Calculated properties

## In(C<sub>3</sub>H<sub>2</sub>O<sub>4</sub>)<sub>3</sub>³⁻ ion in water solution, octahedral, singlet, ligand bound by 6 carboxyl O; ligand, in any protonation state: malonate
B3LYP-D4/C-PCM with 12 explicit outer waters results
⟨r(In–O_carboxyl)⟩: 2.173 Å
n<sub>HB</sub> donated to outer-shell waters: 0.00
total number of HBs accepted from the outer solvating waters: 11

## polar orthorhombic (Pca21) Hf0.5Zr0.5O2 with Pr on 12.5% of the cation sites and compensating vacancies on 3.12% of the O sites, stress-free, one quasi-random Hf14Zr14Pr4O62 cell
LDA results
remark: not checked against measurements
Hill-averaged bulk modulus: 212 GPa
isotropic aggregate shear modulus, (G<sub>V</sub> + G<sub>R</sub>)/2: 88 GPa

## a-GaZnO (Ga:Zn = 1:2), Zn atom (bonded to 5 O; 3.82 Å from the defect) at an O vacancy holding one H (charge +1; as H on metal; the missing O was bonded to 1 Ga and 3 Zn; nearest metals Ga at 1.8 Å, Zn at 2.3 Å, Zn at 2.4 Å, Zn at 2.5 Å and Zn at 3.6 Å)
HSE06 on r2SCAN geometries results
remark: such values missed their lab check; a learned potential made the glass
zinc-67 quadrupolar coupling C_Q: 17.7 MHz

## monoclinic gallium oxide, Zn-vacancy pair (Zn<sub>Ga</sub>–Va<sub>O</sub>), charge -1, on the O site with 3 Ga at 1.84 to 1.94 Å and the Ga site with 6 O at 1.94 to 2.07 Å, atom: Ga with 3 O at 1.89 to 1.94 Å and 1 Ga at 2.49 Å, 1.6 Å from the defect
PBEsol ΔSCF on r2SCAN geometries results
remark: such values missed their lab check, which had only other elements
Ga 2p binding energy shift with respect to the corresponding site in the pristine bulk: -0.65 eV
Ga 2p BE shift referenced to the mean over Ga sites in the pristine host: -0.58 eV

## alpha-quartz SiO2 [P3221], Hf on Si's site next to N on O's site, charge +1, spin 1, about C1 symmetry, nucleus: Hf with 5 O at 1.88 to 2.86 Å and 1 N at 2.33 Å, part of the defect, 2.33 Å from the atom with the most spin
DD-PBE0 on HSE06 geometries results
Voronoi spin population of the atom: -0.021 electrons

## W(CO)<sub>6</sub> on amorphous HfO<sub>2</sub> bearing 6.7 nm⁻² F, non-dissociative adsorption, θ = 0.84 nm⁻²
r2SCAN+rVV10 results
remark: one small patch, and a learned potential made the glass; the surface is metastable, as it has a lower form
deformation energy of the substrate: 0.16 eV
distortion energy of the adsorbate, E<sub>dist</sub>,ads: 0.05 eV
interaction term of the adsorption energy, with adsorbate and surface in their deformed geometries: -1.20 eV
nonlocal dispersion contribution to the adsorption energy: -0.41 eV

## amorphous mixed oxide of indium, gallium and zinc in the atomic proportions 1:1:2, O atom (bonded to 1 Ga and 2 Zn at 1.82 to 1.97 Å), pristine, quenched model 8
r2SCAN with semicore states results
remark: such values missed their lab check; a learned potential made the glass; the sign means little, as η is near 1
oxygen-17 quadrupolar coupling C_Q: 4.42 MHz

## gas-phase protolysis Pt(MeCp)(CH3)3 + (CH3)2NNH2 → Pt(CH3N(CH3)NH)(MeCp)(CH3)2 + CH4
ωB97X-D3(BJ) results
d(Pt-C) for the reacting bond of reactant 1: 2.05 Å
first-reactant Mayer bond order for the Pt–C bond that undergoes reaction: 0.95
Pt Hirshfeld charge (first reactant): 0.49 e
separation between the H and N atoms of the second reactant's reacting bond: 1.01 Å
Mayer bond order of the reacting H-N bond in the second reactant: 0.99

## gaseous La(OMe)3, name: trimethoxolanthanum
binary-encounter-Bethe (BEB) theory on Hartree-Fock orbitals with an ωB97M-V threshold results
remark: not checked against measurements
total electron-impact ionization cross section at 10 eV: 0.257 Å²
total electron-impact ionization cross section at 12 eV: 1.24 Å²
total electron-impact ionization cross section at 15 eV: 2.97 Å²
total electron-impact ionization cross section at 20 eV: 6.78 Å²

## hafnium silicate [#141], P-P pair (P<sub>Si</sub>–P<sub>Si</sub>), ground-state configuration in each charge state
HSE06 results
remark: the pair may not be bound; not checked against measurements
(0/-2) charge transition level above the VBM at -1.5% hydrostatic volume change: 6.094 eV
(0/-2) charge transition level above the VBM at +1.5% hydrostatic volume change: 5.964 eV
defect level E(0/-2) − E<sub>v</sub>, (001) biaxial strain of -2%: 6.143 eV
defect level E(0/-2) − E<sub>v</sub>, (001) biaxial strain of +2%: 5.883 eV
(0/-2) charge transition level above the VBM at -1% strain under uniaxial stress along [100], most favorable defect orientation: 6.057 eV
(0/-2) charge transition level above the VBM at +1% strain under uniaxial stress along [100], most favorable defect orientation: 5.993 eV

## Cu3Al [Pmmn], free-standing 0.42 nm thick (100) film, with the a axis shorter than b, 2 atomic layers
RPBE on rescaled r2SCAN geometries results
density of states at the Fermi level: 0.462 states/(eV atom)

## Al8SbAs7 [F-43m], Ta on Al's site, an ordered alloy, on the 16e site with 4 As neighbours at a mean 2.48 Å
r2SCAN with HSE06 band edges results
highest stable defect charge state: 2 e
lower limit of the stable charge states: 0.00 e